{"formula": "Pb5SnS4Se2 (10-10)", "sg": "P-3m1", "case": "3.6 Å film", "xc": "SOGGA", "remark": "doubtful: it includes the strain energy of another functional's geometry", "surface energy per unit area [J m⁻²]": 0.54}
{"formula": "La3GeS2 (100)", "sg": "Immm", "case": "8.5 Å film", "xc": "r2SCAN+rVV10", "surface energy per unit area [J m⁻²]": 1.31}
{"formula": "Sr5N2Se2 (100)", "sg": "C2/m", "case": "11.5 Å film", "xc": "vdW-DF-cx", "remark": "doubtful: it includes the strain energy of another functional's geometry", "surface energy per unit area [J m⁻²]": 0.59}
{"formula": "HfZrSn (100)", "sg": "P4/nmm", "case": "10.2 Å film", "xc": "MACE-MPA-0 (machine-learned potential)", "surface energy per unit area [J m⁻²]": 1.53}
{"formula": "body-centered tetragonal Ga (001)", "case": "11.2 Å film", "xc": "HSE12s", "remark": "doubtful: it includes the strain energy of another functional's geometry", "surface energy per unit area [J m⁻²]": 0.47, "lab value": "Ga (Cmce): mean surface energy = 0.77 J/m² (293 K)"}
{"formula": "Be2Zn3SSe4", "sg": "Cm", "case": "(010) surface, 7.6 Å film", "xc": "HSE06", "surface energy per unit area [J m⁻²]": 0.35}
{"formula": "Ag2TeS3", "sg": "Cc", "case": "(010) surface, 5.7 Å film", "xc": "r2SCAN+D3(BJ)-ATM+SOC", "remark": "doubtful: it includes the strain energy of another functional's geometry", "surface energy per unit area [J m⁻²]": 0.35}
{"formula": "FrCrSe2", "sg": "R-3m", "case": "(11-20) surface, 5.8 Å film", "xc": "PBEsol", "surface energy per unit area [J m⁻²]": 0.39}
{"formula": "ScAl2Si2", "sg": "P-3m1", "case": "(11-20) surface, 10.3 Å film", "xc": "rev-vdW-DF2", "remark": "doubtful: it includes the strain energy of another functional's geometry", "surface energy per unit area [J m⁻²]": 1.23}
{"formula": "MgScCu2 (10-10)", "sg": "P6_3/mmc", "case": "11.4 Å film", "xc": "LDA", "remark": "doubtful: it includes the strain energy of another functional's geometry", "surface energy per unit area [J m⁻²]": 1.76}
{"formula": "L10 VRh (110)", "case": "3.8 Å film", "xc": "vdW-DF", "remark": "doubtful: it includes the strain energy of another functional's geometry", "surface energy per unit area [J m⁻²]": 2.38}
{"formula": "NbCo6Al5 (010)", "sg": "Cmmm", "case": "18.3 Å film", "xc": "vdW-DF2", "remark": "doubtful: it includes the strain energy of another functional's geometry", "surface energy per unit area [J m⁻²]": 1.47}